First-principles data

Formula & Symmetry & Functional & Bulk modulus K [GPa] \\
\hline
Mo$_2$TaN$_3$ & #189 & DFT (PBEsol) & 370 \\
SnPb$_2$Se$_2$Te & #139 & DFT (LDA) & 55 \\